Computed values

When monoclinic Cd4Sr3BaSb4Br4 in Pm, monoclinic is calculated with DFT (PBEsol), the average distance between Sr and its 6 nearest neighbours is 3.201 Å and the average distance between Ba and its 6 nearest neighbours is 3.328 Å. When In substituting for Ge (site 4 of 4) in Sn5Ge7 in P2 (1 in 14) is calculated with r2SCAN meta-GGA, the electronic density of states near the Fermi level (within about 0.4 eV) is 0.139 states/eV per atom. We ran r2SCAN meta-GGA on a neutral oxygen vacancy defect (site 4 of 6) in monoclinic VRb3CO8 in Cm, monoclinic (26-atom cell, from the pure elements) and found that its ΔEf is 4.6 eV. We ran HSE06 hybrid DFT on rhombohedral Ir4Sb4Te3S in R3, rhombohedral and found that its directionally averaged hole effective mass (harmonic mean) is 0.274 m_e and its energy of mixing ΔE_mix (reference states: IrSbTe and IrSbS, both in space group P213) is 49.69 meV per atom. We ran DFT-LDA on the (100) surface of HfPdCuSi2 in I-4m2 (3.8 Å film) and found that its electron work function is 4.3 eV. When a 2D sheet of hexagonal WTe2 in P-6m2, hexagonal (2 layers) is calculated with TASK, the E_vac − E_VBM is 4.6 eV. We ran r2SCAN meta-GGA on a fluorine-on-oxygen substitution (4-fold site) in trigonal CrKS2O8 in P-3, trigonal (1 in 24) and found that its lattice parameter a is 4.858 Å, its lattice constant c is 7.870 Å, its average distance from the impurity site to its closest neighbour is 1.608 Å and its relative change in volume per atom is 1.800 %. When Se substituting for C (4-fold site) in Al8C3N4 in R-3m (1 in 12) is calculated with DFT (PBEsol), the electronic density of states near the Fermi level (within about 0.4 eV) is 0.058 states/eV per atom.